DFT results

Calculations on ScRh2Pt2In3 in #8 with r2SCAN+SOC (remark: doubtful: it includes the strain energy of another functional's geometry) yield a mixing enthalpy with respect to R-3m ScRh4In3 and R-3m ScPt4In3 of -0.194 meV atom⁻¹.